First-principles data

At the r2SCAN level, amorphous Ti₃₈B₂₅N₃₇ with one Ti atom replaced by Pd (unweighted average over sites) (remark: not checked against measurements; a learned potential made the glass; some hops differ from the host atom's; sites were chosen for an easy hop of the host's atom) shows a vacancy binding energy, Eb, with a neighbouring Ti vacancy (positive if attractive) of -0.20 eV and an excess activation energy of vacancy-mediated hopping over Ti's own (hop barrier difference less vacancy binding) of -0.11 eV.